Computed values

According to SevenNet-0 (machine-learned potential), the (11-20) facet of TiS in P-6m2 (6.5 Å thick layer) has a specific surface energy of 1.04 J/m². At the PBEsol level, HfMn2 in P63/mmc shows a calculated density of 11.81 g/cc, a mean nearest-neighbour distance of 2.532 Å, a lattice constant a of 4.830 Å, a cell parameter along the c axis of 8.024 Å and an avg. distance from Hf to its 16 NNs of 2.877 Å. In experiments on it, a = 4.995, c = 8.213 Å (MgZn2 type, X-ray powder diffraction). According to PBE0+D3(BJ), a 2D form of Sc2F3Br3 in R3 (number of layers: 3) has a calculated smallest direct gap of 3.674 eV. At the PBEsol level, a phosphorus-on-carbon substitution (next to 3 Ti and 3 W) in WTi3C4 in R-3m (site fraction 1/16) shows a lattice constant a of 3.077 Å, a cell parameter along the c axis of 30.17 Å, an average bond length at the dopant site (6 nearest neighbors) of 2.360 Å and a lattice volume change on a per-atom basis of 3.334 %.